Calculated properties

A native O interstitial in AcCuO₂ in #166 was studied in DFT-r2SCAN, where its binding energy of one added O atom equals 0.93 eV, its volume that one added O atom takes up equals -0.9 Å³, its change of the cell's net moment with one O atom added equals 0.00 μB and its size of the change of volume on adding one O atom equals 0.9 Å³.
Within DFT-r2SCAN, interstitial O in Cs8Nb2O9 in P-1 is found to have a binding energy of one added O atom of 1.18 eV, a volume that one added O atom takes up of 25.3 Å³ and a change of the cell's net moment with one O atom added of 0.00 μB.
Interstitial O in Ba5Nb2O10 in C2221 was studied in DFT-r2SCAN, where its binding energy of one added O atom equals 0.87 eV, its volume that one added O atom takes up equals 3.0 Å³ and its change of the cell's net moment with one O atom added equals 0.00 μB.
The O interstitial in Hf₅CuGe₃ in #193 was studied in DFT-r2SCAN, where its binding energy of one added O atom equals 2.55 eV, its volume that one added O atom takes up equals 12.4 Å³ and its change of the cell's net moment with one O atom added equals 0.00 μB.